{"formula": "amorphous InGaZnO4 (cooled at 3 K/ps)", "case": "O atom (bonded to 3 Ga at 1.90 to 1.92 Å), defect-free, quenched sample 2", "xc": "LAK on r2SCAN geometries", "remark": "such values missed their lab check; a learned potential made the glass", "¹⁷O NMR quadrupolar coupling parameter C_Q [MHz]": 5.91}
{"formula": "α-cristobalite SiO2(101) with 4.9 F per nm²", "case": "etch step (*O)2SiF2 + COF2(g) → (*O)SiF3 + *OCOF (COF2 breaking the Si-O back bond; once the site has reacted with 1 HF), 1.63 nm² cell", "xc": "r2SCAN+rVV10", "Si-F distance at the transition state (a bond that the reaction forms) [Å]": 1.81, "O-C distance at the transition state (a bond that the reaction forms) [Å]": 1.72, "scissile F–C bond length in the transition structure [Å]": 1.67, "scissile Si–O bond length in the transition structure [Å]": 1.79, "lower bound on the imaginary frequency of the transition state [1/cm]": 288}
{"formula": "the gas-phase dissociative electron attachment e⁻ + SiBr(NMe2) → SiBr + NMe2⁻", "xc": "r2SCAN-D4//ωB97X-D3(BJ)", "remark": "not checked against measurements", "0 K thermochemical limit for the reaction [eV]": 3.35}
{"formula": "two-atom system of uncharged Sb and Lu in free space", "case": "stationary Sb atom bombarded by Lu at the stated lab energy, classical treatment, repulsive wall only, lowest state found", "xc": "scalar-relativistic r2SCAN", "remark": "not checked against measurements", "S_n(E = 244 eV) [eV Å²]": 659, "S_n(E = 731 eV) [eV Å²]": 1260, "S_n(E = 2437 eV) [eV Å²]": 2390, "S_n(E = 7311 eV) [eV Å²]": 4050}
{"formula": "the asymmetric 90.0° tilt grain boundary about [110], (-1 1 0)/(0 0 -1) in CsCl-type RuAl", "xc": "DFT-r2SCAN", "remark": "without spin, though a magnetic state lies lower", "largest void radius, taken to atomic centers with no atomic radius subtracted [Å]": 2.15}
{"formula": "orthorhombic CoReB", "sg": "Pnma, No. 62", "case": "crystal structure from r2SCAN, cell edges b, a, c in order of increasing length", "xc": "r2SCAN + SOC", "specific Sharvin conductance, (111) plane [×10¹⁵ S/m²]": 0.563}
{"formula": "4H-SiC", "sg": "P63mc", "case": "Zr on C's site, on the 2a site with 4 Si neighbours at a mean 1.89 Å, in the growth that favours it most, with chemical potentials relative to the elements of -1.96 eV for Zr and -0.58 eV for C", "xc": "r2SCAN with HSE06 band edges", "remark": "not converged with the cell's size; not checked against measurements", "defect formation energy ΔH_D,q (q = +2, E_F = E_V) [eV]": 6.78, "defect formation energy ΔH_D,q (q = +1, E_F = E_V) [eV]": 8.50, "defect formation energy ΔH_D,q (q = 0, E_F = E_V) [eV]": 11.03, "defect formation energy ΔH_D,q (q = -1, E_F = E_V) [eV]": 13.88, "defect formation energy ΔH_D,q (q = -2, E_F = E_V) [eV]": 17.34, "defect formation enthalpy with the Fermi energy at midgap [eV]": 9.92}
{"formula": "an extra Ru atom in amorphous SiO2 with one OH group to six Si", "case": "charge 0, mean over cells", "xc": "DFT-r2SCAN", "remark": "the glass is a bond-switching model", "Bader charge of Ru at the transition state of migration [e]": 0.57, "total magnetic moment at the transition state of migration [μ_B]": 1.3, "shortest interatomic distance to Ru at the migration transition state [Å]": 1.74, "strain energy of the amorphous host at the migration saddle point [eV]": 4.63}
{"formula": "surface-fluorinated wurtzite ZnO(10-10), θ(F) = 11.9 nm⁻²", "case": "reaction Zn* + 2 F* + Al(CH3)3(g) → Zn vacancy + ZnF(CH3)(g) + AlF(CH3)2(g) at a top Zn atom (originally bonded to 4 F and 1 O), cell area 1.34 nm²", "xc": "ωB97M-V//r2SCAN+rVV10", "remark": "r2SCAN+rVV10 missed its lab check on which materials etch; the surface is metastable, as it has a lower form", "energy of the overall reaction per atom removed [eV]": 1.15}
{"formula": "cubic silicon (Si)", "sg": "Fd-3m, No. 227", "case": "Si-site Sn at a full 60° dislocation, Burgers vector 1/2⟨110⟩, line along ⟨110⟩, glide plane (111), core structure: glide set, with a 5/7 ring and its core atoms paired along the line, one defect per 15.4 Å of line", "xc": "DFT-r2SCAN", "distance between Sn and its closest neighboring atom at the core, charge 0 [Å]": 2.57, "Löwdin charge on Sn at the dislocation core in charge state 0 [e]": 0.16, "separation between the most favourable binding site and the centre of the dislocation core in charge state 0 [Å]": 3.7, "excess Voronoi volume of its most stable site in the clean dislocation core, for charge state 0 [%]": 13.2}
{"formula": "reaction Mo((CH3)3CN)2(N(CH3)2)2(NH)* → Mo((CH3)3CN)2(HN(CH3)2)(N(CH3)2)N* on Mo/N-terminated β-Mo2N(001)", "xc": "rev-vdW-DF2", "remark": "further bonds break past the saddle", "d(N–H) at the transition state for the bond being cleaved [Å]": 1.14, "N-H bond length in the transition state (forming bond) [Å]": 1.48, "imaginary frequency of the transition state (magnitude, rigid slab) [1/cm]": 686, "q_Bader(ads) at the TS [e]": -1.83, "zero-point energy correction to the forward activation energy [eV]": -0.18}
{"formula": "NH2(ads) → NH(ads) + H(ads) on NiSi(111) with mixed Ni/Si termination", "xc": "harmonic transition-state theory on RPBE//rev-vdW-DF2", "base-10 logarithm of the forward reaction rate constant in s⁻¹ at 200 °C": 2.1, "base-10 logarithm of the forward reaction rate constant in s⁻¹ at 300 °C": 3.7, "base-10 logarithm of the forward reaction rate constant in s⁻¹ at 400 °C": 4.9, "log10 of the reverse rate constant in s⁻¹ at 300 °C, per site at unit coverages": 3.7}